Calculated properties

(010)-oriented WSi2C3 surface in Imm2, orthorhombic, film 14.3 angstroms in thickness by r²SCAN → surface formation energy 1.4 J/m^2
(001)-oriented TaAl6 surface in I4/mmm, tetragonal, film 14.3 angstroms in thickness by MACE-MPA-0 (machine-learned potential) → surface formation energy 1.0 J/m^2